Within DFT (r2SCAN), intermetallic Ca6PtAg [Amm2] (remark: metallic, and in good metals electrons carry most of the heat) is found to have a bulk over shear modulus of 2.15, a longitudinal sound speed of 3.52 km/s, a transverse sound speed of 1.89 km/s, a mean sound speed of 2.11 km/s, a Debye temperature of 197 K and a minimum lattice thermal conductivity of 0.40 W/(m K). Within DFT (r2SCAN), intermetallic Sr3Pd4Ga4 [I-43m] is found to have an absorption of a small sphere in water (400 to 700 nm) of 29 μm²/μm³ and an absorption of a small sphere in water (700 to 1350 nm) of 4.8 μm²/μm³.